{"compound": "the reaction CH3CH2OH* → CH3CHOH* + H* on Ru(0001) precovered with 1.3 hfac per nm²", "system": "1.59 nm² cell, hfac: hexafluoroacetylacetonate", "method": "harmonic transition-state theory on optB88-vdW//rev-vdW-DF2", "remark": "the same calculation in rev-vdW-DF2 missed its lab check on clean surfaces' barriers; any barrier to entering the layer is left out", "decadic logarithm of the reactive sticking coefficient at 300 °C in the absence of blocking by the layer": -0.2}
{"compound": "rs-Al₀.₇₅Sc₀.₂₅N doped with 4.17 cation% Ca and 4.17 anion% O", "system": "unstressed, disorder represented by a single Al₃₄Sc₁₂Ca₂N₄₆O₂ quasirandom cell", "method": "r2SCAN+rVV10", "effective coordination of O atoms": 5.0, "mean bond length around O [Å]": 2.113, "effective coordination of N atoms": 5.8, "mean bond length around N [Å]": 2.085}
{"compound": "α-cristobalite SiO2(101) with 4.9 single silanols per nm²", "system": "reaction O-Ni(iPr-amd)* + H2 → O-NiH* + HiPr-amd (co-reactant's ligand exchange; following O-H* + Ni(iPr-amd)2 → O-Ni(iPr-amd)* + HiPr-amd; the grafted Ni is bonded to one O and one OH of the surface; iPr-amd = N,N'-diisopropylacetamidinato), 1.63 nm² cell", "method": "r2SCAN+rVV10", "remark": "this method missed its lab check on barriers; a spin crossing wasn't calculated; the reference surface isn't in its lowest form; the reference surface relaxed to a lower form; the saddle may be that of another motion", "transition state energy with respect to the isolated reactants [eV]": 0.61, "backward barrier from the adsorbed products [eV]": 1.17, "overall activation energy, largest rise from any state to a later one, with desorption included [eV]": 1.94}
{"compound": "zinc-blende GaP", "space_group": "F-43m", "system": "Si on Ga's site next to a vacancy of Ga, in its lowest form at each charge", "method": "DD-r2SCAN", "remark": "not checked against measurements", "min eig(Pij), elastic dipole tensor, q = -2, EF − E_VBM = 0 (positive for expansion) [eV]": -9.8, "intermediate principal value of the force dipole tensor (elastic dipole, positive for dilation of the crystal) in the -2 charge state, EF at the valence band top [eV]": -9.2, "elastic dipole tensor, max. principal value (q = -2, EF at VBM, > 0 for expansion) [eV]": -8.0}
{"compound": "β-silicon nitride", "system": "aluminum-for-silicon substitution paired with a titanium-for-silicon substitution, charge 0, spin 1/2, about C1 symmetry, nucleus: N with 2 Si at 1.77 Å and 1 Al at 1.90 Å, with the most spin", "method": "HSE06 hybrid DFT", "¹⁴N HFC principal value Aii (lowest in magnitude) [MHz]": -9.50, "¹⁴N principal hyperfine coupling constant (middle by magnitude) [MHz]": -9.58, "principal ¹⁴N hyperfine coupling constant of largest magnitude [MHz]": 92.6, "part of the ¹⁴N hyperfine constant a_iso due to core-electron spin polarization [MHz]": -33.9}
{"compound": "amorphous GaZnO_x (Ga/Zn = 2/1)", "system": "O atom (bonded to 3 Ga; 3.71 Å from the defect) at an O vacancy holding one H (charge +1; as H on metal; the missing O was bonded to 3 Ga; nearest metals Ga at 1.6 Å, Ga at 2.7 Å, Ga at 3.2 Å, Ga at 3.4 Å and Zn at 3.4 Å)", "method": "LAK on r2SCAN geometries", "remark": "such values missed their lab check; a learned potential made the glass", "¹⁷O quadrupole coupling C_Q (eQV_zz/h) [MHz]": 5.56}
{"compound": "In-Ga-Zn oxide (amorphous, 4:1:1 metal atomic ratio)", "system": "In atom (bonded to 5 O; 2.60 Å from the defect) at two interstitial H from a split H2 (charge 0; as one H on metal and a hydroxyl; the metals nearest to either H are In at 1.8 Å, In at 2.6 Å, In at 2.6 Å, In at 2.6 Å and In at 2.7 Å)", "method": "LAK on r2SCAN geometries", "remark": "such values missed their lab check, which had only other elements; a learned potential made the glass", "C_Q (e²qQ/h) of ¹¹⁵In [MHz]": 237}
{"compound": "anatase titanium dioxide", "system": "zinc-for-titanium substitution, total spin moment of 2 μB in the +2 charge state and 1 μB in the +1 charge state", "method": "HISS + one-dimensional multiphonon theory with HSE06 coupling", "remark": "the same atoms are lower as another defect; other routes probably dominate; such values missed their lab check badly, and real capture can be far faster", "electron-capture cross section of the +2 charge state at room temperature, direct multiphonon process [cm²]": 1.1e-21}
{"compound": "oxygen-deficient, strontium-doped HfO₂ in the polar Pca21 structure (compensating vacancies on 3.12% of O sites, dopants on 6.25% of cation sites and filling adjacent cation layers one by one along the c axis)", "system": "Hf₃₀Sr₂O₆₂ simulation cell under stress-free conditions, homogeneous 180° switching with the roles of the ferroelectric and spacer layers reversed", "method": "r2SCAN meta-GGA", "remark": "the same calculation in r2SCAN+rVV10 missed its lab check; real films switch at far lower fields", "intrinsic coercive field for forward switching, from the steepest slope of the energy path [MV/cm]": 12.6, "backward intrinsic coercive field (maximum-slope estimate from the switching path) [MV/cm]": 9.0}
{"compound": "Cp adsorbed on Al/Cu-terminated θ-CuAl2(101)", "method": "optB88-vdW//rev-vdW-DF2", "remark": "the same calculation in rev-vdW-DF2 missed its lab check", "ΔEf [CH₄(g)/H₂(g) reference] [eV]": 5.15}
{"compound": "Ga₂O₃ in the amorphous phase", "system": "O atom (bonded to 3 Ga; 3.60 Å from the defect) at interstitial H (charge -1; as a hydroxyl; nearest metals Ga at 2.5 Å, Ga at 2.5 Å, Ga at 2.7 Å, Ga at 3.2 Å and Ga at 3.2 Å)", "method": "HSE06 on r2SCAN geometries", "remark": "such values missed their lab check; a learned potential made the glass; metals trap two of the electrons", "¹⁷O quadrupole coupling C_Q (eQV_zz/h) [MHz]": 6.29}
{"compound": "reaction RhCp(CO)2(g) + 29/6 O3(g) → Rh(s) + 7 CO2(g) + 5/2 H2O(g)", "method": "CCSD(T) with measured sublimation enthalpies", "reaction enthalpy at 298 K [eV]": -40.49}
{"compound": "bixbyite indium oxide", "system": "magnesium-for-indium substitution paired with an indium monovacancy, In sites: CN = 6 to O, d_avg = 2.18 Å, and CN = 6 to O, d_avg = 2.19 Å, M = 3 μB (q = +1), 2 μB (q = 0)", "method": "DD-r2SCAN + one-dimensional multiphonon theory with HSE06 coupling", "remark": "the same atoms are lower as another defect; the carrier changes its orbital on the way; the host also self-traps holes; from an extrapolated curve; such values missed their lab check badly, and real capture can be far faster", "hole capture cross-section σp at room temperature via direct multiphonon emission, defect charge q = 0 before capture [cm²]": 3.1e-15}
{"compound": "interstitial Ge in a-C:H (36 at.% H)", "system": "average of the lowest-energy sites of the cells", "method": "PBEsol on r2SCAN geometries", "remark": "not checked against measurements; the glass is a bond-switching model; charge or spin leaves the guest in some cells; inside a band", "(+/0) charge transition level above the VBM [eV]": -0.38}
{"compound": "boron nitride (BN)", "space_group": "#216", "system": "boron monovacancy, total spin moment of 3 μB in the 0 charge state and 2 μB in the -1 charge state", "method": "HSE06 + one-dimensional multiphonon theory", "remark": "the carrier changes its orbital on the way; other routes probably dominate; such values missed their lab check badly, and real capture can be far faster", "hole capture cross-section σp at room temperature via direct multiphonon emission, defect charge q = -1 before capture [cm²]": 2.6e-20, "hole capture cross-section σp at 150 K via direct multiphonon emission, defect charge q = -1 before capture [cm²]": 4.8e-20, "hole capture cross-section σp at 450 K via direct multiphonon emission, defect charge q = -1 before capture [cm²]": 2.2e-20, "direct multiphonon hole capture coefficient at room temperature for the defect in charge state -1 [cm³/s]": 3e-13, "activation energy of the hole capture cross section near 300 K for charge state -1 [eV]": -0.02}
{"compound": "diffusion of the pair of substitutional Co and a vacancy on Ni sites along the Σ5 (310)[001] symmetric tilt grain boundary in CsCl-type NiAl", "method": "RPBE", "remark": "not checked against measurements; a lower path may exist", "migration barrier along [001] [eV]": 1.46, "migration barrier along [13̄0] [eV]": 2.77, "excess migration barrier over bulk for the easiest direction [eV]": -1.36, "migration barrier in the easiest direction minus the bulk's, plus the segregation energy [eV]": -1.34}